[DFT (r2SCAN)] SrMgZn2Ge2 (No. 164), neutral antisite Mg on the Ge sublattice (Mg(Ge)), relative to the pure elements, supercell of 24 atoms: formation energy E_f = 1.74 eV
[TM] ordered In0.125Ga0.625Al0.25P (No. 6), neutral antisite In on the P sublattice (In(P)) (site 6 of 8), relative to the pure elements, supercell of 32 atoms (remark: doubtful: it includes the strain energy of another functional's geometry): formation energy E_f = 3.55 eV
[DFT (r2SCAN)] Ga3BP4 (No. 38), neutral B interstitial (B(i)), relative to the pure elements, supercell of 32 atoms: formation energy E_f = 1.63 eV
[rev-vdW-DF2] NbPdCu4 (No. 216), neutral Cu monovacancy (V(Cu)), relative to the pure elements, supercell of 24 atoms (remark: doubtful: it includes the strain energy of another functional's geometry): formation energy E_f = 0.56 eV
[r²SCAN+rVV10] Ta8Nb (No. 139), neutral O interstitial (O(i)), 27-atom supercell, Nb-rich conditions (remark: doubtful: it includes the strain energy of another functional's geometry): formation energy E_f = -4.41 eV
[hybrid DFT (HSE06)] Ca2MgNi2 (No. 127), neutral Ni monovacancy (V(Ni)), relative to the pure elements, supercell of 30 atoms (remark: doubtful: it includes the strain energy of another functional's geometry): formation energy E_f = 0.08 eV
[rVV10] ordered Sn0.5Ge0.5Sb2Te4 (No. 6), neutral antisite Te on the Sb sublattice (Te(Sb)) (site 2 of 4), relative to the pure elements, supercell of 28 atoms: formation energy E_f = 0.83 eV
[DFT (r2SCAN)] Au5In6Sb4 (No. 1), neutral antisite In on the Au sublattice (In(Au)) (site 4 of 5), relative to the pure elements, supercell of 30 atoms: formation energy E_f = 0.68 eV
[DFT-PBEsol] Ba2PtGa (No. 160), neutral Ga monovacancy (V(Ga)), relative to the pure elements, supercell of 28 atoms: formation energy E_f = 1.25 eV
[hybrid DFT (HSE06)] Ta3AlB8 (No. 191), neutral Al monovacancy (V(Al)), relative to the pure elements, supercell of 48 atoms (remark: doubtful: it includes the strain energy of another functional's geometry): formation energy E_f = -0.14 eV
[GAM] MgTiRh4Zn2 (No. 123), neutral antisite Rh on the Mg sublattice (Rh(Mg)), relative to the pure elements, supercell of 32 atoms (remark: doubtful: it includes the strain energy of another functional's geometry): formation energy E_f = 1.53 eV
[TM] Cd5Zn5S8Se2 (Cm), neutral Se vacancy (site 2 of 2), 40-atom cell, from the pure elements (remark: doubtful: it includes the strain energy of another functional's geometry): formation energy E_f = 2.84 eV
[r²SCAN+rVV10] Rb2FeSe2O6 (No. 166), neutral antisite Fe on the Se sublattice (Fe(Se)), relative to the pure elements, supercell of 44 atoms (remark: doubtful: it includes the strain energy of another functional's geometry): formation energy E_f = -0.66 eV
[DFT (LDA)] Ag2SnSe3 (No. 8), neutral Se interstitial (Se(i)), relative to the pure elements, supercell of 36 atoms (remark: doubtful: it includes the strain energy of another functional's geometry): formation energy E_f = 0.73 eV
[hybrid DFT (HSE06)] Ti2CoNi2Si4 (No. 156), neutral Ni monovacancy (V(Ni)) (next to 5 Si and 3 Ti), relative to the pure elements, supercell of 36 atoms (remark: doubtful: it includes the strain energy of another functional's geometry): formation energy E_f = 2.30 eV
[DFT (r2SCAN)] Sc6N5 (C2/m), neutral N vacancy (site 3 of 3), 33-atom cell, Sc-rich: formation energy E_f = 0.24 eV
[DFT (r2SCAN)] ordered In1.5Ga0.5S2Te (No. 8), neutral S interstitial (S(i)), relative to the pure elements, supercell of 30 atoms: formation energy E_f = 0.12 eV
[rMS-RPBEl] ordered In0.5Al0.5As0.5Sb0.5 (No. 8), neutral Sb monovacancy (V(Sb)) (site 4 of 4), relative to the pure elements, supercell of 32 atoms (remark: doubtful: it includes the strain energy of another functional's geometry): formation energy E_f = 2.04 eV
[PET-OMat-S (machine-learned potential)] MnIr2Co (No. 123), neutral Mn monovacancy (V(Mn)), relative to the pure elements, supercell of 32 atoms: formation energy E_f = 2.44 eV
[DFT-PBEsol] CaLa2Cu4Si4 (Immm), neutral Cu-on-Si antisite (3-fold site), 33-atom cell, from the pure elements: formation energy E_f = 1.47 eV
[DFT (r2SCAN)] MgRuAs (P4/nmm), neutral Mg vacancy, 24-atom cell, from the pure elements: formation energy E_f = 0.69 eV
[DFT (r2SCAN)] ordered FeGa0.5Al0.5 (No. 221), neutral Al monovacancy (V(Al)) (site 2 of 2), relative to the pure elements, supercell of 32 atoms: formation energy E_f = 0.17 eV
[DFT (LDA)] SnPt2S2Se4 (No. 12), neutral antisite Sn on the Pt sublattice (Sn(Pt)), relative to the pure elements, supercell of 27 atoms (remark: doubtful: it includes the strain energy of another functional's geometry): formation energy E_f = 0.00 eV
[DFT (LDA)] Zr2Nb2WC5 (No. 8), neutral C monovacancy (V(C)) (site 2 of 5), relative to the pure elements, supercell of 30 atoms (remark: doubtful: it includes the strain energy of another functional's geometry): formation energy E_f = 0.09 eV
[DFT-PBEsol] ordered Mn5Ge1.5Si1.5 (No. 189), neutral Mn monovacancy (V(Mn)) (next to 3 Ge, 2 Mn and 3 Si), relative to the pure elements, supercell of 32 atoms: formation energy E_f = 0.91 eV
[DFT (r2SCAN)] La5AgSn2 (No. 139), neutral antisite La on the Ag sublattice (La(Ag)), relative to the pure elements, supercell of 32 atoms: formation energy E_f = -0.67 eV
[DFT-PBEsol] Ti4WIn3 (P4/mmm), neutral W-on-Ti antisite (12-fold site), 32-atom cell, from the pure elements: formation energy E_f = 2.14 eV
[rev-vdW-DF2] ordered Ga0.5Al0.5P0.25As0.75 (No. 42), neutral Al monovacancy (V(Al)), relative to the pure elements, supercell of 40 atoms (remark: doubtful: it includes the strain energy of another functional's geometry): formation energy E_f = 3.96 eV
[MS-PBEl] Ga7N2P3As2 (No. 1), neutral Ga monovacancy (V(Ga)) (site 6 of 7), relative to the pure elements, supercell of 28 atoms (remark: doubtful: it includes the strain energy of another functional's geometry): formation energy E_f = 3.85 eV
[PET-MAD-S 1.6 (machine-learned potential)] W3SnS7Se (P3m1), neutral S vacancy (site 3 of 7), 36-atom cell, from the pure elements (remark: doubtful: it includes the strain energy of another functional's geometry): formation energy E_f = -0.85 eV
[r²SCAN+rVV10] Cu2MnSiSe4 (I-42m), neutral Cu vacancy, 32-atom cell, from the pure elements: formation energy E_f = 0.29 eV
[DFT-PBEsol] AuCoS2 (No. 13), neutral antisite Au on the S sublattice (Au(S)), relative to the pure elements, supercell of 32 atoms: formation energy E_f = 1.85 eV